1. Y5CoSb3 (P63/mcm): PBE a-axis lattice constant 9.077 Å, unit-cell parameter c 6.450 Å